First-principles data

| Compound | Symmetry | System | Functional | Result |
|---|---|---|---|---|
| K4Hf2(O2)F10 | C2/m | - | r²SCAN+rVV10 | rigidity modulus 23 GPa; elastic modulus 59 GPa |
| Nb4CoSi | P4/mcc | - | r2SCAN | average volume per atom 15.9 Å^3/atom |
| O4 Ti1 V1 | No. 8 | - | r²SCAN+U | formation enthalpy -2.85 eV per atom |
| Na4Ag2O | P4/nmm | - | r2SCAN | average volume per atom 17.8 Å^3/atom |
| F4 Li1 O1 W1 | No. 85 | temperature: 300 | HSE06 | 4ph share of the total scattering rate of heat-carrying phonons at 300 K (HSE06 phonon BTE) 39.5 %; phonon mean free path at 50% cumulative lattice thermal conductivity at 300 K (BTE, HSE06) 3.2 nm |
| Co4 La1 Sb9 Sn3 | No. 146 | temperature: 300 | r²SCAN+rVV10 | lattice thermal conductivity along [001] at 300 K obtained by solving the BTE with r2SCAN force constants 4.36 W m-1 K-1 |
| Ba2 C7 N2 | No. 164 | - | r²SCAN, from the Fermi surface | ⟨ωp⟩ 3.78 eV |
| Pt3 Rh1 W2 | No. 5 | - | r2SCAN | rigidity modulus 156 GPa; elastic modulus 401 GPa |
| Al1 Au1 Ge1 Te4 | No. 82 | temperature: 600, bands: hse06, carriers: holes, doping: 19 | strained cells' levels (r²SCAN, without spin-orbit coupling) | hole deformation potential 2.5 eV |
| As1 Ba1 Bi1 Cd1 Cs2 | No. 26 | - | HSE06 | computed Eg^dir 0.75 eV |
| N1 V3 Zn2 | No. 213 | - | r2SCAN | net magnetization 0.00 Bohr magnetons per atom |
| Ag2InGaTe2Se2 | C2 | - | r2SCAN | rigidity modulus 15 GPa; elastic modulus 41 GPa |
| Ga1 Na1 Si7 | No. 12 | - | r2SCAN | formation enthalpy -0.02 eV per atom |
| Al1 Be3 N3 | No. 162 | - | HSE06 | computed band gap Eg 5.22 eV |
| Hg1 K1 La1 Te3 | No. 62 | temperature: 300 | Boltzmann equation in PET-MAD, on a structure that the potential relaxed and DFT didn't | coherence fraction κC/κL at 300 K (MLIP, BTE) 22.29 %; relative contribution of four-phonon processes to the scattering of heat-carrying modes at 300 K, from the Boltzmann transport equation with a machine-learned potential 15.5 %; Λ50 at 300 K (phonon BTE, MLIP) 6.8 nm; lattice thermal conductivity κa at 300 K (Boltzmann transport, ML potential) 0.44 W m-1 K-1; lattice thermal conductivity along the b axis at 300 K from the Boltzmann transport equation with a machine-learning potential 0.75 W m-1 K-1; phonon thermal conductivity along the c axis at 300 K from the BTE with an ML potential 0.22 W m-1 K-1 |
| In3 Mg1 P5 Sn1 | No. 20 | - | HSE06 | computed Eg^dir 1.68 eV |